First-principles data

| Formula | Space group | Case | Method | Remark | Result |
|---|---|---|---|---|---|
| Y3PSb2 | C2/m, no. 12 | - | LDA | - | calculated band gap 0.0 eV |
| NbW4(100) surface | C2/m, no. 12 | 13.0 Å film | HSE06 | doubtful: it includes the strain energy of another functional's geometry | surface energy 3.9 J/m² |
| Sc4Ru3In | P4/mmm, no. 123 | neutral Ru vacancy defect (Vac_Ru) (site 2 of 3), 32-atom cell | PBEsol | - | density of states within about 0.4 eV of the Fermi level 0.500 states/eV per atom |
| MgPt5Pd2 | C2/m, no. 12 | In atom occupying a Pd lattice site (In_Pd), 1 in 8 | SCAN+rVV10 | - | density of states within about 0.4 eV of the Fermi level 0.770 states/eV per atom |
| LaTaSi3 | P63/mmc | - | r2SCAN-L | - | density of states within about 0.2 eV of the Fermi level 0.442 states/eV per atom |
| PtVMoSe6 | Cm, no. 8 | sheet, 2 layers | LDA | - | density of states within about 0.2 eV of the Fermi level 0.442 states/eV per atom |
| CaMg2SbAs | P3m1, no. 156 | - | LDA | - | calculated band gap 1.0 eV |
| K3Ag2F7 | Ccce, no. 68 | Cu atom occupying an Ag lattice site (Cu_Ag), 1 in 4 | HSE06 | - | net spin moment of the cell 0.003 μB; largest spin moment on one atom 0.923 μB |
| BaSr3La2O6 | C2, no. 5 | - | MACE-MPA-0 (machine-learned potential) | - | shear modulus (Hill average) 41.60 GPa; Young's modulus (Hill average) 103.3 GPa; highest zone-centre vibration of the computed cell 287.4 cm⁻¹; energy of mixing from Ba2LaO3 and Sr2LaO3 in the Immm structure 2.581 meV/atom; Poisson's ratio (Hill average) 0.242; longitudinal speed of sound in a polycrystal 4.629 km/s |
| Y3Ga | Cmmm, no. 65 | - | r²SCAN | - | elastic Debye temperature 260.0 K |
| BaCrSn2F8 | P-1, no. 2 | Cu atom occupying a Sn lattice site (Cu_Sn), 1 in 6 | rVV10 | - | net spin moment of the cell 11 μB; largest spin moment on one atom 3.058 μB |
| TaNbCo8Al2 | P3m1, no. 156 | - | r²SCAN | - | lattice constant a 4.735 Å; lattice constant c 7.688 Å |
| MgZrGa6 | P4/mmm | neutral Mg vacancy, 32-atom cell | LDA | - | density of states within about 0.4 eV of the Fermi level 0.386 states/eV per atom |
| α-cesium perrhenate(001) surface | I41/amd, no. 141 | 14.7 Å film | r²SCAN | - | electron affinity 3.2 eV |
| Fe2PtPd(110) surface | P4/mmm, no. 123 | 7.6 Å film | PET-OMat-S (machine-learned potential) | - | surface energy 2.0 J/m² |
| Na4GaI5 | C2/m, no. 12 | - | vdW-DF2 | doubtful: it includes the strain energy of another functional's geometry | formation energy -1.5 eV per atom |
| InPbClI2 | - | Te atom occupying an I lattice site (Te_I) in a sheet, 25% Te | HSE06 | doubtful | calculated widest gap near the Fermi level 0.831 eV; net spin moment of the cell 0.203 μB; largest spin moment on one atom 0.061 μB |
| Nb3Rh | P4/mmm, no. 123 | neutral Nb vacancy defect (Vac_Nb) (next to 8 Nb), 32-atom cell | r²SCAN | - | mean outward shift of the defect site's first shell of neighbours -0.074 Å; largest shift of a host atom 0.075 Å |
| CmO2 | Fm-3m, no. 225 | Y atom occupying a Cm lattice site (Y_Cm), 1 in 8 | r²SCAN | doubtful | density of states within about 0.4 eV of the Fermi level 0.561 states/eV per atom; spin polarisation near the Fermi level 100 % |
| LaAgOSe | P4/nmm, no. 129 | - | r²SCAN | - | formation energy -2.2 eV per atom |
| Cs3MnH5 | I4/mcm, no. 140 | - | PBEsol+SOC | - | largest spin moment on one atom 4.126 μB; largest orbital moment on one atom, in size 0.001 μB |
| VGeSb | P4/nmm | (100) surface, 5.4 Å film | LDA | doubtful: it includes the strain energy of another functional's geometry | surface energy 1.7 J/m² |
| Ga2Al2NP3 | R3m | neutral P vacancy (next to 3 Al and 1 Ga), 32-atom cell | HSE06 | - | calculated widest gap near the Fermi level 0.357 eV; calculated gap between filled and empty levels 0.000 eV |
| K2NiO2 | I4/mmm | - | HISS | - | calculated band gap 4.8 eV |
| Pd5Ag2Te | I4mm, no. 107 | Br atom occupying a Te lattice site (Br_Te), 1 in 4 | r²SCAN | - | density of states within about 0.4 eV of the Fermi level 0.458 states/eV per atom |
| Sc2CuGa2 | P4/mbm, no. 127 | neutral Ga-on-Cu antisite (Ga_Cu), 30-atom cell | r²SCAN | - | density of states within about 0.4 eV of the Fermi level 0.528 states/eV per atom |
| SrAgCuGe2 | F222, no. 22 | - | HSE06 | - | volume 20 Å³ per atom |
| YCd2BiO6 | R3, no. 146 | neutral Bi vacancy defect (Vac_Bi), 40-atom cell | HSE06 | - | calculated widest gap near the Fermi level 1.671 eV; calculated gap between filled and empty levels 1.671 eV; net spin moment of the cell 5 μB; largest spin moment on one atom 0.863 μB |
| LaTiAlGe2(100) surface | I-4m2, no. 119 | 8.1 Å film | HSE06 | - | calculated band gap 0.0 eV |
| PtNi3Al4 | I4/mmm, no. 139 | neutral Al-on-Pt antisite (Al_Pt), 32-atom cell, from the pure elements | PET-MAD-S 1.6 (machine-learned potential) | - | formation energy 2.7 eV |
| La12In3Ga | P4/mmm, no. 123 | Hf atom occupying a La lattice site (Hf_La) (site 3 of 5), 1 in 24 | SG4 | doubtful: it includes the strain energy of another functional's geometry | substitution energy 0.9 eV |
| ScAlN2 | P3m1 | Ge substituting for Al (site 1 of 2), 1 in 8 | LDA | doubtful | net spin moment of the cell 0.440 μB; largest spin moment on one atom 0.064 μB |